Computed values

We ran r²SCAN on Sn2Hg2Cu4Te7I in P1, no. 1 (middle dopant pair) and found that its d_min(I–I) is 4.718 Å.